| Compound | Space group | Case | Theory | Minimum optical phonon frequency ω_min at the Γ point (imaginary modes negative) [cm-1] |
|---|---|---|---|---|
| ScInN2 | C2/m | - | PET-MAD-S 1.6 (machine-learned potential) | 130.4 |
| CsInClBr | P4mm | - | DFT (PBEsol) | -34.83 |
| CuPt-ordered InGaAs2 | R3m | +3% biaxial strain in the (0001) plane | PET-OMat-S (machine-learned potential) | 45.01 |
| sulvanite-type Cu₃VTe₄ | - | - | MACE-MPA-0+D3(BJ) (machine-learned potential) | 56.94 |
| K₃Na₂Br₅ | I4/mmm, no. 139 | - | DFT (PBEsol) | 21.38 |
| LaBC | I4mm, no. 107 | - | PET-OMat-S (machine-learned potential) | 124.3 |
| Ge₃P₄ | P31c, no. 159 | - | DFT (PBEsol) | 51.56 |
| TiNi₂Al | Fm3̄m, no. 225 | - | DFT (PBE) | 116.0 |
| MgHgZn3Te5 | R3m | - | PET-MAD-S 1.6 (machine-learned potential) | 21.90 |
| Ga₃AlP₄ | P4̄m2, no. 115 | - | DFT (PBEsol) | 83.93 |
| YTiAl₂O₆ | I4̄2m, no. 121 | - | MACE-MPA-0+D3(BJ) (machine-learned potential) | -271.5 |
| Fe₉Co₅Ni₂ | P4/mmm, no. 123 | - | MEAM (force field) | 68.67 |